{"compound": "Fe2SeS", "system": "2D sheet", "method": "GGA-PBE", "remark": "doubtful: it includes the strain energy of another functional's geometry", "E_mix (reference: FeS and FeSe sheets of the same type) [meV/atom]": -4.852}